Relaxed structures from a DFT study of NF3 adsorbed on chlorinated monoclinic HfO2(-111), with 2.3 terminal Cl and 6.9 bridging Cl per nm²

They can include metastable forms and reference structures, such as a clean host or a free molecule. Learned potentials proposed many of the starting structures, and made any amorphous part.

A slab (Cl24F3Hf36NO60), relaxed in r2SCAN+rVV10 with the first 42 atoms held:
124
Lattice="11.8704 0 0 -4.9449 11.0328 0 0 0 28" pbc="T T F"
Cl 4.511 2.11 5
Cl -1.092 5.788 5.001
Cl 5.171 9.465 5
Cl -0.351 2.509 5.469
Cl 5.913 6.187 5.468
Cl 0.31 9.863 5.469
Cl 7.944 3.608 5.684
Cl 2.34 7.286 5.684
Cl -3.265 10.963 5.684
Cl 7.888 0.628 5.99
Cl 2.283 4.305 5.99
Cl -3.322 7.982 5.99
O 10.39 0.469 7.192
Hf 9.594 2.335 7.177
O 4.785 4.146 7.191
Hf 3.989 6.012 7.177
O -0.821 7.824 7.192
Hf -1.616 9.69 7.177
Hf 3.752 2.41 7.281
Hf -1.853 6.087 7.281
Hf 4.412 9.765 7.281
O 4.139 0.48 7.472
O -1.466 4.158 7.473
O 4.799 7.835 7.473
Hf 6.124 0.074 7.667
Hf 0.519 3.752 7.667
Hf 6.784 7.429 7.666
O 1.78 2.051 7.759
O 8.045 5.729 7.76
O 2.44 9.406 7.759
Hf 0.452 0.42 7.875
Hf 6.717 4.098 7.874
Hf 1.112 7.775 7.874
O 5.896 2.092 8.122
O 0.29 5.77 8.122
O 6.556 9.447 8.122
O -0.585 2.196 8.509
O 5.681 5.873 8.509
O 0.076 9.551 8.509
O 8.383 2.891 8.671
O 2.777 6.569 8.671
O -2.828 10.246 8.671
O 3.76 2.922 9.389
O -1.846 6.599 9.389
O 4.42 10.276 9.387
O 6.624 0.19 9.748
O 1.02 3.868 9.747
O 7.284 7.545 9.747
O 0.229 0.289 9.985
O 6.495 3.967 9.985
O 0.89 7.644 9.986
Hf 5.439 2.032 10.283
Hf -0.167 5.71 10.284
Hf 6.099 9.387 10.283
O 4.192 0.409 10.45
O -1.413 4.087 10.45
O 4.851 7.764 10.451
Hf -0.273 2.315 10.623
Hf 5.993 5.993 10.623
Hf 0.387 9.671 10.623
Hf 8.528 3.478 10.666
Hf 2.922 7.154 10.667
Hf -2.683 10.832 10.667
O 9.672 1.692 10.828
O 4.067 5.368 10.829
O -1.538 9.047 10.828
Hf 8.43 0.061 10.98
Hf 2.824 3.738 10.982
Hf -2.781 7.417 10.981
O 1.755 1.82 11.296
O 8.02 5.498 11.295
O 2.414 9.175 11.296
O 7.239 1.91 11.514
O 1.633 5.585 11.518
O -3.972 9.264 11.515
O 4.496 2.84 11.884
O -1.108 6.521 11.884
O 5.157 10.197 11.882
O -0.122 2.906 12.643
O 6.141 6.582 12.642
O 0.535 10.261 12.644
O 8.847 3.588 12.749
O 3.238 7.262 12.751
O -2.366 10.942 12.751
O 7.976 0.001 13.143
O 2.371 3.677 13.147
O -3.236 7.356 13.146
Hf 1.546 1.677 13.413
Hf 7.813 5.356 13.412
Hf 2.206 9.033 13.412
O 0.205 0.059 13.504
O 6.474 3.738 13.503
O 0.867 7.413 13.51
Hf 7.735 2.024 13.566
Hf 2.126 5.699 13.572
Hf -3.481 9.377 13.57
O 9.718 1.623 13.807
O 4.11 5.298 13.812
O -1.495 8.978 13.808
Hf 4.501 3.367 13.991
Hf -1.106 7.048 13.994
Hf 5.158 10.724 13.991
O 3.461 1.628 14.124
Hf -1.353 3.444 14.138
O -2.141 5.307 14.116
Hf 4.91 7.12 14.137
O 4.121 8.983 14.112
Hf -0.695 10.798 14.141
Cl 5.993 1.466 15.251
Cl 0.381 5.144 15.268
Cl 6.64 8.821 15.263
Cl 0.313 2.167 15.608
Cl 6.58 5.845 15.606
Cl 0.972 9.524 15.609
Cl 8.59 3.259 15.81
Cl 2.985 6.936 15.812
Cl -2.642 10.605 15.801
Cl 3.8 3.662 16.293
Cl -1.82 7.346 16.289
Cl 4.434 11.02 16.284
N 4.449 0.663 18.002
F 5.475 1.394 18.565
F -0.335 10.465 18.611
F 3.348 1.16 18.659

A slab (Cl24F3Hf36NO60), relaxed in r2SCAN+rVV10 with the first 42 atoms held:
124
Lattice="11.8704 0 0 -4.9449 11.0328 0 0 0 28" pbc="T T F"
Cl 4.511 2.11 5
Cl -1.092 5.788 5.001
Cl 5.171 9.465 5
Cl -0.351 2.509 5.469
Cl 5.913 6.187 5.468
Cl 0.31 9.863 5.469
Cl 7.944 3.608 5.684
Cl 2.34 7.286 5.684
Cl -3.265 10.963 5.684
Cl 7.888 0.628 5.99
Cl 2.283 4.305 5.99
Cl -3.322 7.982 5.99
O 10.39 0.469 7.192
Hf 9.594 2.335 7.177
O 4.785 4.146 7.191
Hf 3.989 6.012 7.177
O -0.821 7.824 7.192
Hf -1.616 9.69 7.177
Hf 3.752 2.41 7.281
Hf -1.853 6.087 7.281
Hf 4.412 9.765 7.281
O 4.139 0.48 7.472
O -1.466 4.158 7.473
O 4.799 7.835 7.473
Hf 6.124 0.074 7.667
Hf 0.519 3.752 7.667
Hf 6.784 7.429 7.666
O 1.78 2.051 7.759
O 8.045 5.729 7.76
O 2.44 9.406 7.759
Hf 0.452 0.42 7.875
Hf 6.717 4.098 7.874
Hf 1.112 7.775 7.874
O 5.896 2.092 8.122
O 0.29 5.77 8.122
O 6.556 9.447 8.122
O -0.585 2.196 8.509
O 5.681 5.873 8.509
O 0.076 9.551 8.509
O 8.383 2.891 8.671
O 2.777 6.569 8.671
O -2.828 10.246 8.671
O 3.76 2.921 9.388
O -1.846 6.598 9.388
O 4.42 10.276 9.388
O 6.624 0.19 9.748
O 1.019 3.868 9.747
O 7.284 7.545 9.747
O 0.229 0.289 9.985
O 6.495 3.966 9.985
O 0.89 7.644 9.985
Hf 5.439 2.032 10.284
Hf -0.167 5.71 10.284
Hf 6.098 9.387 10.283
O 4.192 0.409 10.45
O -1.413 4.087 10.451
O 4.852 7.764 10.451
Hf -0.273 2.315 10.622
Hf 5.993 5.993 10.623
Hf 0.387 9.67 10.623
Hf 8.527 3.477 10.667
Hf 2.922 7.154 10.667
Hf -2.682 10.832 10.667
O 9.672 1.691 10.828
O 4.067 5.369 10.828
O -1.538 9.047 10.828
Hf 8.429 0.062 10.981
Hf 2.824 3.739 10.982
Hf -2.781 7.416 10.981
O 1.755 1.82 11.295
O 8.02 5.497 11.295
O 2.414 9.175 11.296
O 7.238 1.908 11.517
O 1.633 5.585 11.517
O -3.972 9.264 11.515
O 4.496 2.842 11.884
O -1.108 6.521 11.883
O 5.157 10.198 11.883
O -0.122 2.906 12.642
O 6.141 6.581 12.642
O 0.536 10.259 12.643
O 8.843 3.585 12.751
O 3.239 7.262 12.751
O -2.365 10.941 12.751
O 7.975 0 13.144
O 2.37 3.678 13.146
O -3.235 7.356 13.144
Hf 1.547 1.678 13.412
Hf 7.811 5.355 13.412
Hf 2.207 9.032 13.412
O 0.208 0.06 13.505
O 6.472 3.734 13.508
O 0.867 7.412 13.509
Hf 7.731 2.021 13.572
Hf 2.126 5.699 13.572
Hf -3.479 9.378 13.569
O 9.717 1.622 13.806
O 4.111 5.299 13.81
O -1.495 8.977 13.81
Hf 4.499 3.369 13.993
Hf -1.106 7.046 13.992
Hf 5.159 10.724 13.99
O 3.462 1.628 14.117
Hf -1.354 3.443 14.136
O -2.142 5.306 14.112
Hf 4.911 7.12 14.138
O 4.123 8.983 14.112
Hf -0.695 10.798 14.139
Cl 5.984 1.467 15.267
Cl 0.38 5.143 15.267
Cl 6.644 8.824 15.256
Cl 0.31 2.164 15.607
Cl 6.582 5.846 15.603
Cl 0.973 9.521 15.607
Cl 8.591 3.259 15.811
Cl 2.986 6.937 15.812
Cl -2.622 10.61 15.813
Cl 3.783 3.667 16.289
Cl -1.822 7.339 16.288
Cl 4.427 11.021 16.28
F 5.32 7.917 18.084
F 7.439 7.658 18.311
F 6.579 9.608 18.486
N 6.375 8.31 18.901

A slab (Cl24F3Hf36NO60), relaxed in r2SCAN+rVV10 with the first 42 atoms held:
124
Lattice="11.8704 0 0 -4.9449 11.0328 0 0 0 28" pbc="T T F"
Cl 4.511 2.11 5
Cl -1.092 5.788 5.001
Cl 5.171 9.465 5
Cl -0.351 2.509 5.469
Cl 5.913 6.187 5.468
Cl 0.31 9.863 5.469
Cl 7.944 3.608 5.684
Cl 2.34 7.286 5.684
Cl -3.265 10.963 5.684
Cl 7.888 0.628 5.99
Cl 2.283 4.305 5.99
Cl -3.322 7.982 5.99
O 10.39 0.469 7.192
Hf 9.594 2.335 7.177
O 4.785 4.146 7.191
Hf 3.989 6.012 7.177
O -0.821 7.824 7.192
Hf -1.616 9.69 7.177
Hf 3.752 2.41 7.281
Hf -1.853 6.087 7.281
Hf 4.412 9.765 7.281
O 4.139 0.48 7.472
O -1.466 4.158 7.473
O 4.799 7.835 7.473
Hf 6.124 0.074 7.667
Hf 0.519 3.752 7.667
Hf 6.784 7.429 7.666
O 1.78 2.051 7.759
O 8.045 5.729 7.76
O 2.44 9.406 7.759
Hf 0.452 0.42 7.875
Hf 6.717 4.098 7.874
Hf 1.112 7.775 7.874
O 5.896 2.092 8.122
O 0.29 5.77 8.122
O 6.556 9.447 8.122
O -0.585 2.196 8.509
O 5.681 5.873 8.509
O 0.076 9.551 8.509
O 8.383 2.891 8.671
O 2.777 6.569 8.671
O -2.828 10.246 8.671
O 3.76 2.921 9.388
O -1.846 6.598 9.388
O 4.42 10.276 9.388
O 6.624 0.19 9.748
O 1.019 3.868 9.747
O 7.284 7.545 9.747
O 0.229 0.289 9.985
O 6.495 3.966 9.985
O 0.89 7.644 9.986
Hf 5.439 2.032 10.284
Hf -0.167 5.71 10.284
Hf 6.098 9.387 10.283
O 4.192 0.409 10.45
O -1.413 4.087 10.451
O 4.852 7.764 10.451
Hf -0.273 2.315 10.622
Hf 5.993 5.993 10.622
Hf 0.387 9.67 10.623
Hf 8.527 3.477 10.667
Hf 2.922 7.154 10.667
Hf -2.682 10.832 10.667
O 9.672 1.691 10.828
O 4.067 5.369 10.828
O -1.538 9.047 10.829
Hf 8.429 0.062 10.981
Hf 2.824 3.739 10.982
Hf -2.781 7.417 10.981
O 1.755 1.82 11.295
O 8.02 5.497 11.295
O 2.415 9.174 11.296
O 7.238 1.908 11.517
O 1.633 5.585 11.517
O -3.972 9.264 11.516
O 4.497 2.842 11.884
O -1.108 6.521 11.883
O 5.157 10.198 11.883
O -0.122 2.906 12.642
O 6.141 6.581 12.642
O 0.536 10.259 12.643
O 8.844 3.585 12.751
O 3.239 7.262 12.751
O -2.364 10.941 12.75
O 7.975 0 13.144
O 2.371 3.678 13.146
O -3.235 7.356 13.145
Hf 1.547 1.678 13.412
Hf 7.812 5.355 13.412
Hf 2.207 9.032 13.412
O 0.208 0.06 13.505
O 6.473 3.734 13.508
O 0.868 7.412 13.509
Hf 7.732 2.021 13.572
Hf 2.127 5.699 13.572
Hf -3.478 9.378 13.569
O 9.717 1.623 13.805
O 4.111 5.3 13.81
O -1.494 8.977 13.81
Hf 4.5 3.369 13.993
Hf -1.106 7.046 13.991
Hf 5.16 10.724 13.989
O 3.463 1.628 14.117
Hf -1.354 3.443 14.136
O -2.141 5.306 14.113
Hf 4.912 7.12 14.138
O 4.123 8.983 14.112
Hf -0.694 10.798 14.138
Cl 5.985 1.467 15.267
Cl 0.38 5.143 15.267
Cl 6.644 8.826 15.257
Cl 0.31 2.164 15.607
Cl 6.582 5.847 15.603
Cl 0.972 9.521 15.607
Cl 8.591 3.26 15.811
Cl 2.986 6.937 15.812
Cl -2.622 10.611 15.813
Cl 3.783 3.666 16.289
Cl -1.823 7.34 16.288
Cl 4.425 11.021 16.279
F 5.313 7.913 18.085
F 7.434 7.678 18.307
F 6.551 9.615 18.505
N 6.363 8.31 18.906

A slab (Cl24F3Hf36NO60), relaxed in r2SCAN+rVV10 with the first 42 atoms held:
124
Lattice="11.8704 0 0 -4.9449 11.0328 0 0 0 28" pbc="T T F"
Cl 4.511 2.11 5
Cl -1.092 5.788 5.001
Cl 5.171 9.465 5
Cl -0.351 2.509 5.469
Cl 5.913 6.187 5.468
Cl 0.31 9.863 5.469
Cl 7.944 3.608 5.684
Cl 2.34 7.286 5.684
Cl -3.265 10.963 5.684
Cl 7.888 0.628 5.99
Cl 2.283 4.305 5.99
Cl -3.322 7.982 5.99
O 10.39 0.469 7.192
Hf 9.594 2.335 7.177
O 4.785 4.146 7.191
Hf 3.989 6.012 7.177
O -0.821 7.824 7.192
Hf -1.616 9.69 7.177
Hf 3.752 2.41 7.281
Hf -1.853 6.087 7.281
Hf 4.412 9.765 7.281
O 4.139 0.48 7.472
O -1.466 4.158 7.473
O 4.799 7.835 7.473
Hf 6.124 0.074 7.667
Hf 0.519 3.752 7.667
Hf 6.784 7.429 7.666
O 1.78 2.051 7.759
O 8.045 5.729 7.76
O 2.44 9.406 7.759
Hf 0.452 0.42 7.875
Hf 6.717 4.098 7.874
Hf 1.112 7.775 7.874
O 5.896 2.092 8.122
O 0.29 5.77 8.122
O 6.556 9.447 8.122
O -0.585 2.196 8.509
O 5.681 5.873 8.509
O 0.076 9.551 8.509
O 8.383 2.891 8.671
O 2.777 6.569 8.671
O -2.828 10.246 8.671
O 3.759 2.921 9.389
O -1.845 6.598 9.388
O 4.42 10.276 9.388
O 6.624 0.19 9.748
O 1.019 3.868 9.748
O 7.284 7.545 9.747
O 0.229 0.289 9.986
O 6.494 3.966 9.985
O 0.889 7.644 9.986
Hf 5.438 2.032 10.284
Hf -0.167 5.71 10.284
Hf 6.098 9.387 10.284
O 4.192 0.409 10.451
O -1.414 4.087 10.451
O 4.851 7.764 10.451
Hf -0.273 2.315 10.622
Hf 5.992 5.993 10.622
Hf 0.388 9.67 10.623
Hf 8.527 3.476 10.667
Hf 2.922 7.154 10.667
Hf -2.683 10.832 10.667
O 9.672 1.691 10.828
O 4.067 5.369 10.828
O -1.538 9.047 10.828
Hf 8.429 0.061 10.982
Hf 2.824 3.739 10.982
Hf -2.781 7.417 10.981
O 1.755 1.82 11.296
O 8.02 5.497 11.294
O 2.415 9.174 11.296
O 7.238 1.907 11.517
O 1.633 5.585 11.517
O -3.972 9.264 11.517
O 4.496 2.842 11.884
O -1.108 6.521 11.883
O 5.157 10.198 11.884
O -0.123 2.905 12.642
O 6.141 6.582 12.64
O 0.537 10.259 12.643
O 8.844 3.584 12.75
O 3.239 7.263 12.751
O -2.365 10.941 12.751
O 7.975 0 13.146
O 2.369 3.678 13.147
O -3.235 7.356 13.144
Hf 1.547 1.678 13.412
Hf 7.812 5.355 13.409
Hf 2.207 9.032 13.413
O 0.208 0.059 13.508
O 6.473 3.733 13.507
O 0.866 7.413 13.507
Hf 7.731 2.021 13.572
Hf 2.125 5.7 13.573
Hf -3.479 9.377 13.571
O 9.716 1.622 13.808
O 4.111 5.3 13.807
O -1.495 8.978 13.809
Hf 4.5 3.369 13.993
Hf -1.107 7.047 13.991
Hf 5.16 10.723 13.991
O 3.463 1.629 14.117
Hf -1.354 3.443 14.136
O -2.141 5.305 14.11
Hf 4.912 7.12 14.136
O 4.123 8.983 14.114
Hf -0.694 10.798 14.137
Cl 5.985 1.465 15.267
Cl 0.377 5.147 15.268
Cl 6.645 8.823 15.263
Cl 0.313 2.168 15.607
Cl 6.582 5.844 15.597
Cl 0.969 9.519 15.608
Cl 8.591 3.26 15.811
Cl 2.981 6.934 15.807
Cl -2.62 10.614 15.812
Cl 3.79 3.67 16.291
Cl -1.844 7.339 16.284
Cl 4.434 11.021 16.285
F 5.089 8.309 18.065
F 5.184 6.215 18.515
F 6.975 7.39 18.503
N 5.673 7.426 18.962
